{"compound": "Cr4W", "space_group": "#87", "method": "MACE-MPA-0 (machine-learned potential)", "remark": "without LO-TO splitting", "maximum zone-center phonon frequency (no LO-TO splitting) [1/cm]": 314}
{"compound": "Sn2Al3CoSc3", "space_group": "#189", "method": "MACE-MPA-0 (machine-learned potential)", "remark": "without LO-TO splitting", "maximum zone-center phonon frequency (no LO-TO splitting) [1/cm]": 341}
{"compound": "Zn3Ca2", "space_group": "#127", "method": "GGA-PBEsol", "remark": "without LO-TO splitting", "maximum zone-center phonon frequency (no LO-TO splitting) [1/cm]": 218}
{"compound": "RuAsSe", "space_group": "#4", "method": "PET-OMat-S (machine-learned potential)", "remark": "without LO-TO splitting", "maximum zone-center phonon frequency (no LO-TO splitting) [1/cm]": 306}
{"compound": "In5Rh4Ir", "space_group": "#123", "method": "MACE-MPA-0 (machine-learned potential)", "remark": "without LO-TO splitting", "maximum zone-center phonon frequency (no LO-TO splitting) [1/cm]": 181}
{"compound": "CoHfYAs2", "space_group": "#186", "method": "PET-OMat-S+D3(BJ) (machine-learned potential)", "remark": "without LO-TO splitting", "maximum zone-center phonon frequency (no LO-TO splitting) [1/cm]": 272}
{"compound": "Ag2TeI4", "space_group": "#87", "method": "PET-MAD-S 1.6 (machine-learned potential)", "remark": "without LO-TO splitting", "maximum zone-center phonon frequency (no LO-TO splitting) [1/cm]": 129}
{"compound": "AgCu2GaS4", "space_group": "Pmn21", "method": "SevenNet-0 (machine-learned potential)", "remark": "without LO-TO splitting", "maximum zone-center phonon frequency (no LO-TO splitting) [1/cm]": 310}
{"compound": "CrAgBaTe3", "space_group": "#11", "method": "GGA-PBEsol", "remark": "without LO-TO splitting", "maximum zone-center phonon frequency (no LO-TO splitting) [1/cm]": 219}
{"compound": "V2Se3", "space_group": "#11", "method": "PET-OMat-S (machine-learned potential)", "remark": "without LO-TO splitting", "maximum zone-center phonon frequency (no LO-TO splitting) [1/cm]": 338}
{"compound": "ordered Cs0.4Li0.6At", "space_group": "#12", "method": "PET-MAD-S 1.6 (machine-learned potential)", "remark": "doubtful: it relaxed to a cell whose proportions differ from the given one's by over 8%; without LO-TO splitting", "maximum zone-center phonon frequency (no LO-TO splitting) [1/cm]": 286}
{"compound": "AlCoNb", "space_group": "#62", "method": "GGA-PBEsol", "remark": "without LO-TO splitting", "maximum zone-center phonon frequency (no LO-TO splitting) [1/cm]": 359}
{"compound": "Ga2Au2MgSr", "space_group": "#164", "method": "GGA-PBEsol", "remark": "without LO-TO splitting", "maximum zone-center phonon frequency (no LO-TO splitting) [1/cm]": 227}
{"compound": "AlFeMn", "space_group": "#129", "method": "r²SCAN", "remark": "doubtful; without LO-TO splitting", "maximum zone-center phonon frequency (no LO-TO splitting) [1/cm]": 313}
{"compound": "Cu8Se", "space_group": "#139", "method": "PET-MAD-S 1.6 (machine-learned potential)", "remark": "without LO-TO splitting", "maximum zone-center phonon frequency (no LO-TO splitting) [1/cm]": 208}
{"compound": "Ag3SiTe4", "space_group": "#31", "method": "MACE-MPA-0 (machine-learned potential)", "remark": "without LO-TO splitting", "maximum zone-center phonon frequency (no LO-TO splitting) [1/cm]": 308}
{"compound": "CsAuSe2S", "space_group": "C2/c", "method": "GGA-PBEsol", "remark": "without LO-TO splitting", "maximum zone-center phonon frequency (no LO-TO splitting) [1/cm]": 313}
{"compound": "Cu2Pt2Co", "space_group": "#160", "method": "EAM (force field)", "remark": "without LO-TO splitting", "maximum zone-center phonon frequency (no LO-TO splitting) [1/cm]": 267}
{"compound": "CsLiI2", "space_group": "P4/nmm", "method": "PBEsol+SOC", "remark": "without LO-TO splitting", "maximum zone-center phonon frequency (no LO-TO splitting) [1/cm]": 326}
{"compound": "TiP2S6", "space_group": "#146", "method": "rVV10", "remark": "without LO-TO splitting", "maximum zone-center phonon frequency (no LO-TO splitting) [1/cm]": 546}
{"compound": "BiPd2Ca2", "space_group": "#127", "method": "GGA-PBEsol", "remark": "without LO-TO splitting", "maximum zone-center phonon frequency (no LO-TO splitting) [1/cm]": 221}
{"compound": "Al7Ag4", "space_group": "#12", "method": "SevenNet-l3i5 (machine-learned potential)", "remark": "without LO-TO splitting", "maximum zone-center phonon frequency (no LO-TO splitting) [1/cm]": 272}
{"compound": "La2C2O", "space_group": "C2/c", "method": "r²SCAN", "remark": "without LO-TO splitting", "maximum zone-center phonon frequency (no LO-TO splitting) [1/cm]": 1520}
{"compound": "Hf4O", "space_group": "Fdd2", "method": "MACE-MPA-0 (machine-learned potential)", "remark": "without LO-TO splitting", "maximum zone-center phonon frequency (no LO-TO splitting) [1/cm]": 393}
{"compound": "Al2PdFe", "space_group": "#123", "method": "SevenNet-l3i5 (machine-learned potential)", "remark": "without LO-TO splitting", "maximum zone-center phonon frequency (no LO-TO splitting) [1/cm]": 390}
{"compound": "In2GaNSb2", "space_group": "P3m1", "method": "GGA-PBEsol", "remark": "without LO-TO splitting", "maximum zone-center phonon frequency (no LO-TO splitting) [1/cm]": 495}
{"compound": "CdAt2", "space_group": "#166", "method": "rVV10", "remark": "without LO-TO splitting", "maximum zone-center phonon frequency (no LO-TO splitting) [1/cm]": 114}
{"compound": "Ni2Ba3O6", "space_group": "#139", "method": "MACE-MPA-0 (machine-learned potential)", "remark": "without LO-TO splitting", "maximum zone-center phonon frequency (no LO-TO splitting) [1/cm]": 414}
{"compound": "Ir8Co", "space_group": "I4/mmm", "method": "GGA-PBEsol", "remark": "without LO-TO splitting", "maximum zone-center phonon frequency (no LO-TO splitting) [1/cm]": 207}
{"compound": "In2Ir2Sr", "space_group": "#129", "method": "PET-MAD-S 1.6 (machine-learned potential)", "remark": "without LO-TO splitting", "maximum zone-center phonon frequency (no LO-TO splitting) [1/cm]": 194}
{"compound": "BiNa2Cs", "space_group": "#164", "method": "GGA-PBEsol", "remark": "without LO-TO splitting", "maximum zone-center phonon frequency (no LO-TO splitting) [1/cm]": 158}
{"compound": "MgHfPtPd", "space_group": "F-43m", "method": "GGA-PBEsol", "remark": "without LO-TO splitting", "maximum zone-center phonon frequency (no LO-TO splitting) [1/cm]": 272}